Calculated properties

## PdCo2RuSi8 (Pmmm, no. 47)
r²SCAN results
near-Fermi-level density of states (DOS, window half-width ≈ 0.4 eV): 0.283 states/eV per atom

## Co2SnSi (Imm2), -3% biaxial strain in the (100) plane
WC results
near-Fermi-level density of states (DOS, window half-width ≈ 0.4 eV): 0.656 states/eV per atom

## Pd3Ru2Si10 (I4/mmm, no. 139)
LDA results
near-Fermi-level density of states (DOS, window half-width ≈ 0.4 eV): 0.318 states/eV per atom

## GaB5N5As (P3m1, no. 156)
r²SCAN+rVV10 results
near-Fermi-level density of states (DOS, window half-width ≈ 0.4 eV): 0.276 states/eV per atom

## TaTiO4 (P-421m)
LDA results
remark: doubtful
near-Fermi-level density of states (DOS, window half-width ≈ 0.4 eV): 0.528 states/eV per atom
degree of spin polarisation around EF: 16.27 %

## Al5Ta (P6322, no. 182)
LDA results
remark: doubtful
near-Fermi-level density of states (DOS, window half-width ≈ 0.4 eV): 0.477 states/eV per atom

## Fe3SSe2 (P4/nmm), +1.6% biaxial strain in the (001) plane, other dimensions held
LDA results
near-Fermi-level density of states (DOS, window half-width ≈ 0.4 eV): 0.702 states/eV per atom
maximum spin magnetic moment on a single atom: 0.000 μB

## In8CuAg3 (C222, no. 21)
r²SCAN results
remark: doubtful
near-Fermi-level density of states (DOS, window half-width ≈ 0.4 eV): 0.298 states/eV per atom

## MoWZr2S8 (Pm, no. 6)
LDA results
near-Fermi-level density of states (DOS, window half-width ≈ 0.4 eV): 0.566 states/eV per atom

## AlCu2Ag (Imm2, no. 44), under uniaxial strain of -2.4% in the [001] direction
PBEsol results
near-Fermi-level density of states (DOS, window half-width ≈ 0.4 eV): 0.292 states/eV per atom
tension-positive uniaxial stress: -0.890 GPa

## Na5In3O4 (Pmm2, no. 25), under uniaxial strain of +0.5% in the [010] direction
r²SCAN+D3(BJ) results
remark: doubtful
near-Fermi-level density of states (DOS, window half-width ≈ 0.4 eV): 0.117 states/eV per atom

## NbZrN2 (R-3m, no. 166)
r²SCAN results
near-Fermi-level density of states (DOS, window half-width ≈ 0.4 eV): 0.351 states/eV per atom

## FeSnGe (Ima2, no. 46), moments aligned ferromagnetically
LDA (VWN) results
near-Fermi-level density of states (DOS, window half-width ≈ 0.4 eV): 0.650 states/eV per atom
degree of spin polarisation around EF: -31.69 %
maximum spin magnetic moment on a single atom: 1.282 μB

## Al10Cu4Ru (R-3m, no. 166), under biaxial strain of +2.4% in the (0001) plane
r²SCAN results
near-Fermi-level density of states (DOS, window half-width ≈ 0.4 eV): 0.329 states/eV per atom

## TaZrHfN3 (P21/m, no. 11)
LDA results
near-Fermi-level density of states (DOS, window half-width ≈ 0.4 eV): 0.348 states/eV per atom

## Pt2PdFe (Pmmm, no. 47), +2.25% shear, axes [010] and [100]
PBEsol results
near-Fermi-level density of states (DOS, window half-width ≈ 0.4 eV): 1.006 states/eV per atom
maximum spin magnetic moment on a single atom: 3.221 μB
E_strain: 2.696 meV atom⁻¹
shear stress component: 2.723 GPa